a shorted FeCAP made of (001)-oriented Pca21 ZrO2 and Nb(110) electrodes (single-domain ferroelectric 8 cation planes thick, misfit taken up by straining bcc Nb, abrupt interfaces, taking P = 0 for cubic fluorite) was studied in TASK on r2SCAN+rVV10 geometries (remark: not checked against measurements), where its out-of-plane electric field in the film (negative when opposite to the polarization) equals -2.1 MV/cm.

Within HSE06, a vacancy–vacancy defect pair (Vac_Zn–Vac_O) in monoclinic ZnGaInO4 (P2/m, no. 10) (Ga and Zn ordered in rows, charge +1, spin 1/2, on the O site with 2 Ga and 2 Zn at a mean 1.99 Å, about C1 symmetry, nucleus: O with 2 Ga at 1.84 Å and 1 Zn at 2.20 Å, 3.01 Å from the atom with the most spin) is found to have a local p-channel spin population (PAW-sphere projection) of 0.040 electrons.

The reaction O-WF5* + H → O-WF4* + HF (ligand's removal by a hydrogen atom; following O-H* + WF6 → O-WF5* + HF; the grafted W is bonded to one O of the surface) on α-cristobalite SiO2(101) with a single-silanol density of 4.9 nm⁻² (1.63 nm² supercell) was studied in HSE06-D3(BJ)//r2SCAN+rVV10 (remark: not checked against measurements), where its ΔE‡ relative to the adsorbed reactants equals 0.49 eV, its TS energy relative to isolated reactants equals 0.48 eV and its ΔE‡_rev (adsorbed products → TS) equals 1.82 eV.

Within TASK on r2SCAN+rVV10 geometries, (0001)-oriented wurtzite AlN between shorted (110)-oriented niobium electrodes (single-domain film of 8 cation layers, sharp interfaces, bcc Nb electrodes strained to the film lattice) (remark: the same calculation in r2SCAN+rVV10 missed its lab check; includes any change in the interface's bonding) is found to have a ferroelectric modulation of the electron barrier height (polarisation away from minus towards the electrode) of -0.63 eV.

Within harmonic transition-state theory on RPBE//rev-vdW-DF2, the surface reaction cyclo[C(CH3)(SiH3)CHCHCHCH](ads) → cyclo[C(CH3)(SiH2)CHCHCHCH](ads) + H(ads) on PtSi(011) (Si termination, b < a < c setting) (remark: the barrier may be too low, as DFT didn't follow the whole path) is found to have a log10(k1/s⁻¹), forward step, T = 200 °C of 7.8, a log10(k1/s⁻¹), forward step, T = 300 °C of 8.5, a log10(k1/s⁻¹), forward step, T = 400 °C of 9.0, a base-10 logarithm of the per-site reverse rate constant in s⁻¹ at 300 °C and unit coverages of -0.7 and a log10 of the reactive sticking coefficient at 300 °C of -6.7.

A15 SnTa3 (r2SCAN-relaxed structure) was studied in HSE06 + Boltzmann transport with a constant relaxation time (remark: the same calculation in r2SCAN missed its lab check on Hall coefficients for a constant mean free path), where its ordinary low-field Hall coefficient RH at 295 K (negative for electrons) equals 4.67 ×10⁻¹⁰ m³/C.

Within PBE0-D3(BJ)//ωB97X-D3(BJ), dissociative electron capture by GaO to give Ga + O⁻ in the gas phase (remark: not checked against measurements) is found to have a 0 K thermochemical threshold energy of 2.67 eV.

The reaction Mo(CO)5* + H2 → Mo(CO)5(H2) (which leaves the surface) on Cu2O(100) with 5.6 bridging OH per nm² (a model of copper's native oxide), carrying the product of Mo(CO)6 → Mo(CO)5* + CO (1.43 nm² supercell) was studied in r2SCAN+rVV10, where its Bader partial charge on the reacting O atom in the transition-state structure equals -1.16 e and its Bader partial charge on the reacting Mo atom in the transition-state structure equals 1.41 e.

Within RPBE//rev-vdW-DF2, the reaction SiH2I* → SiH2* + I* on Si-terminated TiSi(210) (axes b < c < a) (remark: the saddle has no imaginary mode on a rigid slab) is found to have a reaction barrier measured from the adsorbed reactant of 0.16 eV.

the antipolar Pbca polymorph of HfO2 co-substituted with lanthanum (6.25% of metal sites) and cerium (3.12% of metal sites) and compensated by oxygen vacancies (1.56% of oxygen sites) (zero stress, one Hf29La2CeO63 special quasirandom structure (SQS)) was studied in PBEsol (remark: not checked against measurements), where its smallest pseudocubic lattice constant equals 5.036 Å, its intermediate pseudocubic lattice parameter equals 5.113 Å and its long-axis lattice parameter of the pseudocubic cell equals 5.251 Å.

Within transition-state theory on r2SCAN on r2SCAN+rVV10 geometries, one NH3 molecule in OSG (SiCOH) with one methyl group per three Si atoms (modeled as Si30C10O55H30) (remark: not checked against measurements; the glass is a bond-switching model; may hold only below about 10^5 Pa; uncertain by an order of magnitude or more; a real film may be far more permeable; in some cells what the saddle joins is unconfirmed, or a lower path may be missing, or the top is approximate, as no saddle converged) is found to have a median log10 gas permeability over 5 cells (mol·m⁻¹·s⁻¹·Pa⁻¹, dilute limit, 25 °C) of -23.7.

Within LC-ωPBE-D3(BJ)/SMD//B3LYP-D4, the wet-etch step in which liquid water breaks the Si-C bond of SiF3-CH(SiH3)2 (cluster model for SiC or SiCO) (3 additional explicit water molecules, pure water, associative mechanism) (remark: this method missed its lab check; the change with temperature is unreliable) is found to have a log10(k_Eyring/s⁻¹) per bond at 80 °C in pure water of -9.8 and a log10(k_Eyring/s⁻¹) per bond at 160 °C in pure water of -7.2.